Within r²SCAN, InSc2S in R-3m, #166 is found to have a ρ of 4.71 g cm⁻³, an energy relative to the most stable decomposition products of 23 meV atom⁻¹, an energy of cohesion of 4.67 eV/atom and a DOS(EF) of 0.50 per eV per atom.
Within DD-r2SCANH with spin-orbit coupling, Ni4Hf3Sb4 in I-42m, #121 is found to have a computed electronic band gap of 0.94 eV.
Within HSE06, Ge3Mo2O12 in C2/c, #15 is found to have a computed direct band gap of 3.89 eV and a computed band gap including spin-orbit coupling of 3.86 eV.
SnSe4 in I-42d was studied in r2SCAN+rVV10, where its modulus of rigidity (G) equals 12 GPa and its modulus of elasticity equals 28 GPa.